Simulation summary

compound, space group, system, functional, remark, surface energy per unit area [J/m²]
PbTi3O7(100) slab, I-4m2, -, r2SCAN, -, 0.8
Dy5Ga2Sn9(001) slab, Immm, -, r2SCAN, -, 0.8
YThB5(111) slab, Pc, -, r2SCAN, -, 1.5
CdIn2TiO6(01-15) slab, R3, -, r2SCAN, -, 1.3
Cs3RbTe3S3(101) slab, P1, -, r²SCAN+rVV10, -, 0.3
Mg2MnNb2O8, C2/c, (010) surface, r²SCAN+U, -, 1.1
Sc2WC2N, P63/mmc, (10-13) surface, r2SCAN, -, 2.1
YCoNiSi2(104) slab, I-4m2, -, PBEsol, -, 1.9
S (sulphur), P3221, (21-30) surface plane, r²SCAN+rVV10, -, 0.1
Nb4BAs3(11-20) slab, P63/mmc, -, PBEsol, -, 2.6
TiPoO4(12-1) slab, C2/c, -, r2SCAN, -, 0.7
Be2Mn2Al3Rh5Se16(011) slab, P2/m, -, r2SCAN, -, 0.8
ScHfB4, P6/mmm, (0001) surface, r2SCAN, -, 3.5
Hg2In4Sn3(105) slab, I4/mmm, -, r2SCAN, perhaps lowered by a distortion, 0.2
YThO2N(01-12) slab, P3m1, -, r2SCAN, may be polar, 1.5
PdCu3(116) slab, I4/mmm, -, r2SCAN, -, 1.7
TaW2B(150) slab, Cmcm, -, r2SCAN, -, 3.9
BaZr2Ti4O13(11-1) slab, C2/m, -, r2SCAN, perhaps lowered by a distortion, 0.5
CuAlAs4, P41, (113) surface, r2SCAN, may be polar, 0.7
ZnFeO(PO4), Cc, (010) surface plane, r²SCAN+U, perhaps lowered by a distortion, 1.0
KLuMo2O8 (potassium lutetium double molybdate), Pbcn, (010) surface plane, r2SCAN, -, 0.2
Cs3TaSb8(021) slab, C2, -, r²SCAN+rVV10, perhaps lowered by a distortion, 0.2
GdYH2O2(110) slab, Pmc21, -, r2SCAN, -, 0.8
HfSnO4, Cmmm, (100) surface, r2SCAN, -, 1.2
CsSbP2S6(0001) slab, P3, -, r²SCAN+rVV10, -, 0.2
Si7C(211) slab, P-43m, -, r2SCAN, -, 1.2
CsHgGaTe3(10-1) slab, C2/c, -, r2SCAN, perhaps lowered by a distortion, 0.3
ZnAlP2N5(010) slab, Cm, -, r2SCAN, -, 1.6
InGa2Al2Sb5(12-3) slab, C2, -, r²SCAN+rVV10, -, 0.7
KNa3InGa3BiSb15(100) slab, Pm, -, r²SCAN+rVV10, may be polar, 0.6
Rb5Ge2H4(011) slab, P-1, -, r2SCAN, -, 0.1
PtSnO4(110) slab, P21212, -, r2SCAN, -, 1.5